DFT results

TiMoS<sub>2</sub>Te<sub>2</sub> [P-6m2] by r2SCAN+rVV10 -> second-order elastic constant C<sub>44</sub> 11.05 GPa, ν<sub>H</sub> 0.268
ordered Sn<sub>0.5</sub>Si<sub>2.5</sub>C [Pmm2], +5.4% [010]/[100] shear strain by SCAN+rVV10 (remark: doubtful) -> absorption index k at 589 nm 3.799
Hf2Cu2AlSiAs2 [P-4m2] by PBEsol (remark: without LO-TO splitting) -> highest phonon wavenumber at q = 0 (without LO–TO splitting) 348 1/cm
La<sub>4</sub>NbSe<sub>2</sub>S [Fmmm] by r2SCAN -> mass density 6.159 g/cm³, average distance from each atom to its closest neighbor 2.980 Å, unit cell dimension a 8.217 Å, lattice parameter b 12.03 Å, unit cell dimension c 18.30 Å, avg. NN distance at the Nb site (6 neighbors) 3.024 Å